transition-state theory on optB88-vdW//r2SCAN+rVV10 run on amorphous SiO2 with 4.1 OH/nm², reaction O-H* + Ru(chd)(CO)3 → O-Ru(CO)3(chd·H)* (Ru(chd)(CO)3 = tricarbonyl(1,3-cyclohexadiene)ruthenium) at a full inhibitor layer of butylphosphonic acid (bound by BuPO3H2 + OH* → PC4H10O3* + H2O; 3.4 per nm²), 1.45 nm² cell, gas at 10 Pa (remark: not checked against measurements; from a constrained structure, not a true saddle; one patch of a glass that a learned potential made; the slab has a lower form; with estimated vibrations) finished: log10(k/s⁻¹) from the adsorbed state at 250 °C = -36.5
transition-state theory on HSE06-D3(BJ)//r2SCAN+rVV10 run on a-Si3N4 surface bearing 4.3 NH2 groups and 4.3 NH groups per nm², reaction RuO4 → RuO4* (in which the surface's Si-N bond parts) at a full inhibitor layer of octylphosphonic acid (bound by OctPO3H2 + NH2* → PC8H18O3* + NH3; 4.3 per nm²), less one molecule per cell,, 1.16 nm² cell, gas at 10 Pa (remark: not checked against measurements; a structure isn't fully relaxed; from a constrained structure, not a true saddle; its edge-sharing tetrahedra may be unusually reactive; its electronic state is in doubt; one patch of a glass that a learned potential made; other bonds change too; the reference layer relaxed to a lower form; the slab has a lower form; with estimated vibrations) finished: log10(k/s⁻¹) from the adsorbed state at 250 °C = -38.8